Ca₃InTe₄ in Pm3̄m by DFT (r2SCAN) => volume per atom 32.1 Å³ per atom
Ca₇Ag₁₆CdTe₁₆ in P2/m by HSEsol => volume per atom 26.4 Å³ per atom